[r2SCAN+U] orthorhombic copper nickel oxide CuNi2O3 (Ama2, No. 40): rigidity modulus = 64 GPa, elastic modulus = 174 GPa
[r2SCAN] cubic germanium dioxide (Fd-3m, No. 227): rigidity modulus = 93 GPa, elastic modulus = 227 GPa; vs observed: GeO2 (amorphous): shear modulus 18 GPa, Young's modulus 43 GPa
[r2SCAN] tetragonal zinc silicate (P4122, No. 91): rigidity modulus = 91 GPa, elastic modulus = 237 GPa
[r2SCAN] monoclinic WAlO2Cl4 (C2/m, No. 12): rigidity modulus = 24 GPa, elastic modulus = 59 GPa
[r2SCAN] rhombohedral intermetallic Fe3Co (R-3m, No. 166): rigidity modulus = 103 GPa, elastic modulus = 262 GPa
[r2SCAN+rVV10] monoclinic Mg2(CH2O2N)(BO3) (C2, No. 5): rigidity modulus = 17 GPa, elastic modulus = 44 GPa
[r2SCAN+U] NiAlO2 (P21/m): rigidity modulus = 91 GPa, elastic modulus = 232 GPa
[r2SCAN] Li2RuNbO6 (R3): rigidity modulus = 90 GPa, elastic modulus = 221 GPa
[r2SCAN] tetragonal intermetallic Ti4CrAl3 (P4/mmm, No. 123): rigidity modulus = 51 GPa, elastic modulus = 133 GPa
[r2SCAN+rVV10] rhombohedral BiTlTeSe (R-3m, No. 166): rigidity modulus = 21 GPa, elastic modulus = 54 GPa
[PBEsol] orthorhombic zirconium rhenium nitride ZrReN2 (Pnma, No. 62): rigidity modulus = 157.9 GPa, elastic modulus = 405 GPa
[r2SCAN+rVV10] tetragonal cesium iron telluride CsFeTe2 (I-4m2, No. 119): rigidity modulus = 16 GPa, elastic modulus = 39 GPa
[r2SCAN+rVV10] tetragonal rubidium strontium manganese phosphide Rb2SrMn4P4 (I4/mmm, No. 139): rigidity modulus = 23 GPa, elastic modulus = 55 GPa
[r2SCAN+rVV10] orthorhombic tellurium disulfide (Ama2, No. 40): rigidity modulus = 6 GPa, elastic modulus = 17 GPa
[r2SCAN+U+rVV10] LiMnVO4 (Pnma): rigidity modulus = 38.5 GPa, elastic modulus = 100 GPa
[r2SCAN] triclinic lithium niobium oxide Li4NbO5 (P-1, No. 2): rigidity modulus = 51 GPa, elastic modulus = 127 GPa
[r2SCAN] Pd13Cu19 (Fm-3m): rigidity modulus = 47 GPa, elastic modulus = 128 GPa
[r2SCAN+rVV10] NaIn4Bi3 (P-3m1): rigidity modulus = 11 GPa, elastic modulus = 28 GPa
[r2SCAN] orthorhombic manganese bismuth antimonide Mn2BiSb (Pnma, No. 62): rigidity modulus = 29 GPa, elastic modulus = 73 GPa
[r2SCAN] monoclinic sodium beryllate (P21/c, No. 14): rigidity modulus = 28 GPa, elastic modulus = 73 GPa
[r2SCAN+U] LiNi(SO4)F (P-1): rigidity modulus = 35 GPa, elastic modulus = 90 GPa
[r2SCAN] cubic germanium disulfide (Fd-3m, No. 227): rigidity modulus = 39 GPa, elastic modulus = 97 GPa; vs observed: GeS2 (amorphous): shear modulus 8.9 GPa, Young's modulus 20 GPa
[r2SCAN+U] LiMn2O3 (C2/m): rigidity modulus = 70 GPa, elastic modulus = 180 GPa
[r2SCAN] cubic lithium cadmium germanide Li2CdGe (F-43m, No. 216): rigidity modulus = 33 GPa, elastic modulus = 82 GPa